| formula | symmetry | case | method | result | experiment |
|---|---|---|---|---|---|
| As4Ga4InN | No. 160 | - | PET-MAD-S 1.6 (machine-learned potential) | lowest optical phonon frequency at Γ (imaginary shown as negative) 40.99 cm-1 | - |
| Hg3S2Te4Zn3 | No. 156 | - | Stillinger-Weber (force field) | lowest optical phonon frequency at Γ (imaginary shown as negative) 23.79 cm-1 | - |
| Cu3Au-type Pt3V | - | +3% uniaxial strain parallel to [001] | HISS | lowest optical phonon frequency at Γ (imaginary shown as negative) 114.1 cm-1 | - |
| Ba9Te2Se | C2/m | - | r2SCAN | lowest optical phonon frequency at Γ (imaginary shown as negative) 14.76 cm-1 | - |
| Ag2LaSb2Zr | No. 164 | - | SevenNet-0 (machine-learned potential) | lowest optical phonon frequency at Γ (imaginary shown as negative) 62.27 cm-1 | - |
| NbO4Tl3 | No. 44 | at a pressure of 4 GPa | r2SCAN | lowest optical phonon frequency at Γ (imaginary shown as negative) 38.71 cm-1; mean clamped-ion dielectric constant 5.511; n∞ (orientational average) 2.348 | - |
| ThCr2Si2-type As2BaRh2 | - | - | HSE06 | lowest optical phonon frequency at Γ (imaginary shown as negative) 83.21 cm-1 | - |
| CuO6V2 | No. 2 | - | MACE-MPA-0 (machine-learned potential) | lowest optical phonon frequency at Γ (imaginary shown as negative) 96.27 cm-1 | - |
| A15 Ta3Au | Pm-3n | -1% biaxial strain in the (001) plane | r2SCAN | lowest optical phonon frequency at Γ (imaginary shown as negative) 73.02 cm-1 | - |
| InNSc2Y | No. 123 | ε = +1.5% along [110], all other strain components zero | HSE06 | lowest optical phonon frequency at Γ (imaginary shown as negative) 111.9 cm-1 | - |
| Zn3In2O6 | R3m | +3% biaxial strain in the (0001) plane | HSE06 | lowest optical phonon frequency at Γ (imaginary shown as negative) 58.81 cm-1 | - |
| BrCsH2Sn | No. 8 | - | SOGGA | lowest optical phonon frequency at Γ (imaginary shown as negative) 43.26 cm-1; mean clamped-ion dielectric constant 4.247; n∞ (orientational average) 2.061 | - |
| CoMn | No. 166 | - | r2SCAN | lowest optical phonon frequency at Γ (imaginary shown as negative) 122.2 cm-1 | - |
| BeCdO2 | I-42d | at 12 GPa | PBEsol+D3(BJ)-ATM | lowest optical phonon frequency at Γ (imaginary shown as negative) 120.4 cm-1; mean clamped-ion dielectric constant 4.693; n∞ (orientational average) 2.166; double refraction (ne − no) 0.002 | - |
| AlAsGa5N5 | No. 156 | - | PET-MAD-S 1.6 (machine-learned potential) | lowest optical phonon frequency at Γ (imaginary shown as negative) 59.58 cm-1 | - |
| CdLuZnZr | No. 139 | - | PET-MAD-S 1.6 (machine-learned potential) | lowest optical phonon frequency at Γ (imaginary shown as negative) 68.74 cm-1 | - |
| BeMg2SeTe3Zn | No. 38 | - | HSE06 | lowest optical phonon frequency at Γ (imaginary shown as negative) 49.95 cm-1 | - |
| AgAuBaCa | No. 216 | - | PET-OMat-S (machine-learned potential) | lowest optical phonon frequency at Γ (imaginary shown as negative) 41.51 cm-1 | - |
| O2Si | No. 182 | sheared by +2.25% between the [11-20] and [1-100] axes | r2SCAN+D4 | lowest optical phonon frequency at Γ (imaginary shown as negative) -25.21 cm-1; n∞ (orientational average) 1.451 | unstrained O2Si (quartz, P3121): refractive index 1.544 (optical frequencies) |
| Al2LaPt2Sc | No. 164 | at a pressure of 12 GPa | r2SCAN | lowest optical phonon frequency at Γ (imaginary shown as negative) 85.65 cm-1 | - |
| Ga3N5Ti2 | No. 44 | - | PBEsol | lowest optical phonon frequency at Γ (imaginary shown as negative) 106.2 cm-1 | - |
| Br8HfTh | No. 119 | using the HfThCl8 cell parameters | PET-MAD-S 1.6 (machine-learned potential) | lowest optical phonon frequency at Γ (imaginary shown as negative) -49.87 cm-1 | - |
| Ba2Sr2P2O | I4/mmm | +2% biaxial strain in the (001) plane | PBEsol+D3(BJ) | lowest optical phonon frequency at Γ (imaginary shown as negative) 31.49 cm-1 | - |
| Al2LiNaTe4 | No. 82 | - | r2SCAN | lowest optical phonon frequency at Γ (imaginary shown as negative) 44.99 cm-1 | - |